We ran PET-OMat-S (machine-learned potential) on Cs2Zn3GeAs4 (C222, No. 21) and found that its bulk modulus B is 27 GPa.

We ran DFT-r2SCAN on KNaBr2 (P-3m1, No. 164) (keeping the KAgBr2 lattice) and found that its m_e* is 0.35 m_e.

When LaPt3Ga2 (P6/mmm, No. 191) (+2% equibiaxial strain in (0001)) is calculated with DFT-PBEsol, the computed E_gap is 0.00 eV.

We ran MACE-MPA-0+D3(BJ) (machine-learned potential) on BiTaC2 (R3m) (remark: doubtful: it relaxed to a cell whose proportions differ from the given one's by over 8%) and found that its C11 is 176.2 GPa, its C12 is 101.9 GPa, its C13 is 84.83 GPa, its C33 is 187.3 GPa and its C44 is -9.79 GPa.